Computed values

At the r2SCAN meta-GGA level, CV2 in P-3m1 (-1.2% uniaxial strain along [11-20]) shows a D(E) averaged from about 0.2 eV below to about 0.2 eV above EF of 0.408 states/eV per atom, an E_strain of 1.800 meV per atom and a uniaxial stress (+ tensile, − compressive) of -4.564 GPa.
According to DFT (PBEsol), tetragonal Sr2AlTaO6 in P4/mmm, No. 123 has a mass density of 6.650 g/cm³, a mean nearest-neighbour distance of 2.077 Å, an a-axis length of 3.919 Å, a c lattice constant of 7.790 Å and an average of the 12 shortest interatomic distances from the Sr site of 2.774 Å.
According to SevenNet-l3i5 (machine-learned potential), cubic La4C3 in I-43d, No. 220 has a lowest q = 0 optical phonon frequency ν_opt (minus sign if imaginary) of 40.65 cm^-1.
According to DFT-LDA, AlNbO4 in Cmmm has a V/N of 10.1 Å³ per atom.
According to PET-OMat-S (machine-learned potential), cubic VCo3Se4 in P-43m, No. 215 has a Hill shear modulus of 5.57 GPa, an E_Hill of 15.81 GPa, a c11 of 50.27 GPa, a c12 of 23.65 GPa, a c44 of 2.82 GPa and a Poisson's ratio νH in the Hill approximation of 0.419.
According to DFT-LDA, MoTa2W3 in Cmm2 has a V/N of 16.0 Å³ per atom.
At the r2SCAN+D3(BJ) level, monoclinic Sn2PtS4Se2 in C2/m, No. 12 (+0.5% biaxial strain parallel to (100)) shows an E_strain of 0.238 meV per atom and an average in-plane stress (tensile positive) of 0.330 GPa.
At the TM level, triclinic ordered CaSi1.5Ge0.5O5 in P-1, No. 2 (remark: doubtful: it includes the strain energy of another functional's geometry) shows an energy of mixing ΔE_mix (reference states: CaGe2O5 and CaSi2O5, both in space group C2/c) of -13.78 meV per atom.